DFT results

Compound  System  Theory  Remark  ¹⁷O C_Q [MHz]
amorphous indium-gallium oxide (2:1 In:Ga)  O atom (bonded to 4 In; 3.54 Å from the defect) at an O vacancy (charge +2; the missing O was bonded to 2 In and 1 Ga; nearest metals In at 2.2 Å, In at 2.2 Å, Ga at 2.9 Å, In at 3.1 Å and Ga at 3.2 Å)  HSE06 on r2SCAN geometries  such values missed their lab check; a learned potential made the glass  3.22